DFT results

An O atom (bonded to 2 Ga and 1 Zn; 2.91 Å from the defect) at an O vacancy holding one H (charge +1; as H on metal; the missing O was bonded to 2 In and 1 Zn; nearest metals In at 2.0 Å, In at 2.1 Å, Zn at 2.2 Å, Zn at 3.1 Å and Ga at 3.2 Å) in amorphous InGaZnO4 of low density (5.24 g/cm³) was studied in r2SCAN (remark: such values missed their lab check; a learned potential made the glass; the sign means little, as η is near 1), where its ¹⁷O C_Q equals 3.50 MHz and its η (EFG) equals 0.96.
SiMe(OMe)3 adsorbed on α-cristobalite SiO2(101) with 4.9 single silanols per nm² (coverage 0.61 per nm², intact) was studied in r²SCAN+rVV10, where its adsorbate charge state from Bader charge analysis (net charge, electron gain negative) equals 0.07 e and its adsorption-induced vacuum level shift equals -0.85 eV.
Within RPBE//r²SCAN+rVV10, the reaction GeH2(g) + Cl* → GeH2Cl* (insertion in a surface bond) at a surface Si atom that is rebonded to a step on Cl-covered Si(001)-2×1 with rebonded SB steps (4.73 nm² cell) (remark: not checked against measurements) is found to have an activation energy with respect to the adsorbed reactant of 1.06 eV, a relative energy of the transition state (zero = separated reactants) of 0.58 eV and a reverse activation barrier Ea(rev) of 1.91 eV.
An ordered monolayer of the thiol C18H38S (R-SH → RS* + H*, R = octadecyl, H* on a surface anion) on bare monoclinic HfO2(-111) was studied in rev-vdW-DF2 (remark: not checked against measurements; a small difference, which magnifies errors; at one density or more, protons moved, so the layer isn't quite the equation's product), where its differential reaction energy per molecule from 2.29 to 4.58 molecules/nm² (negative = favorable) equals -2.2 eV.
HS2O3⁻ = S2O3²⁻ + H⁺ in water (ligand, in any protonation state: thiosulfate) was studied in PBE0-D3(BJ)/SMD//B3LYP-D4 with 12 explicit outer waters (remark: the method's mean absolute error on like measurements is 1.6 log units; a structure keeps a stray imaginary mode), where its −log₁₀ Ka (T = 25 °C) equals 1.4.
HfI4 adsorbed on a full inhibitor layer of butanal (bound by butanal → C4H7O* + ½ H2; 3.8 per nm²) on bare Ru(0001) (1.57 nm² cell) was studied in transition-state theory on optB88-vdW//r²SCAN+rVV10 (remark: not checked against measurements; it binds more strongly between the inhibitors; with estimated vibrations), where its Arrhenius activation energy of molecular desorption at 250 °C equals 0.63 eV, its log10 k_des (k_des in s⁻¹) for desorption of the intact molecule at 150 °C equals 10.2, its log10 k_des (k_des in s⁻¹) for desorption of the intact molecule at 250 °C equals 11.7 and its log10 k_des (k_des in s⁻¹) for desorption of the intact molecule at 350 °C equals 12.6.
PF2 adsorbed on Pt(111) was studied in RPBE//rev-vdW-DF2 (remark: the same calculation in rev-vdW-DF2 missed its lab check), where its formation energy (gas-phase references: HF, PH3, H2) equals -2.04 eV.
The reaction N-H* + MoO2Cl2 → N-MoO2Cl* + HCl at a full inhibitor layer of phenol (bound by phenol → C6H5O* + H*; 1.7 per nm²) on amorphous Si3N4 with 4.3 NH2 and 4.3 NH per nm² (1.16 nm² cell) was studied in HSE06-D3(BJ)//r²SCAN+rVV10 (remark: not checked against measurements; its edge-sharing tetrahedra may be unusually reactive; one patch of a glass that a learned potential made; the slab has a lower form), where its ΔETS (vs. separated reactants) equals -0.30 eV, its energy barrier with respect to the adsorbed state equals 1.25 eV, its ΔEr for forming the adsorbed products from the non-interacting reactants equals -0.64 eV and its E(separated products) − E(separated reactants) equals -0.18 eV.